First-principles data

| compound | symmetry | method | net spin moment [μ_B/atom] |
|---|---|---|---|
| potassium zirconium oxide K2Zr2O5 | Pnna, orthorhombic | r2SCAN+U | 0.00 |
| In4Sb3P | P-43m, cubic | HSE06 | 0.00 |
| AlHS | Pnnm | r2SCAN+rVV10 | 0.00 |
| SbSe | P-3m1, trigonal | optB86b-vdW | 0.00 |